{"formula": "MgO", "sg": "Fm-3m, no. 225", "case": "B-H pair (B_Mg–H_i), charge +2, Cs symmetry, local vibrational mode: the highest of 7, mainly a stretch of O-H", "xc": "DFT (r2SCAN)", "remark": "the neighbours' giving way would lower it by roughly 1%", "v = 0 → 1 transition wavenumber in this mode's one-dimensional anharmonic potential [cm-1]": 3358, "ν_anh(0→2) [cm-1]": 6512, "anharmonic v = 0 → 1 transition wavenumber on deuteration (H → D) [cm-1]": 2484, "anharmonic isotopic frequency ratio ν_H/νD": 1.352, "relative anharmonic correction to the harmonic frequency [%]": -5.5}
{"formula": "diamond-cubic Ge", "case": "H interstitial, at the measured lattice, charge -1, C3v symmetry, local vibrational mode: the highest of 2, mainly a stretch of Ge-H", "xc": "DFT (r2SCAN)", "remark": "the cell may be too small; the neighbours' giving way would lower it by roughly 3%", "v = 0 → 1 transition wavenumber in this mode's one-dimensional anharmonic potential [cm-1]": 1331, "ν_anh(0→2) [cm-1]": 2575, "anharmonic v = 0 → 1 transition wavenumber on deuteration (H → D) [cm-1]": 964, "anharmonic isotopic frequency ratio ν_H/νD": 1.381, "relative anharmonic correction to the harmonic frequency [%]": -6.8}
{"formula": "HfO2", "sg": "Pca21", "case": "C on O's site next to interstitial H, charge -1, at a 4-fold site of O, C1 symmetry, local vibrational mode: the highest of 3, mainly a stretch of C-H", "xc": "DFT (r2SCAN)", "v = 0 → 1 transition wavenumber in this mode's one-dimensional anharmonic potential [cm-1]": 2835, "ν_anh(0→2) [cm-1]": 5519, "anharmonic v = 0 → 1 transition wavenumber on deuteration (H → D) [cm-1]": 2114, "anharmonic isotopic frequency ratio ν_H/νD": 1.341, "relative anharmonic correction to the harmonic frequency [%]": -5.0}
{"formula": "h-BN", "case": "vacancy-H pair (Va_B–H_i), at the measured lattice, charge 0, Cs symmetry, local vibrational mode: the only one, mainly a stretch of N-H", "xc": "DFT (r2SCAN)", "v = 0 → 1 transition wavenumber in this mode's one-dimensional anharmonic potential [cm-1]": 3073, "ν_anh(0→2) [cm-1]": 5845, "anharmonic v = 0 → 1 transition wavenumber on deuteration (H → D) [cm-1]": 2303, "anharmonic isotopic frequency ratio ν_H/νD": 1.334, "relative anharmonic correction to the harmonic frequency [%]": -7.5}